First-principles data

V3Si5Ge (space group C2) by r2SCAN+SOC → formation energy per atom -0.39 eV/atom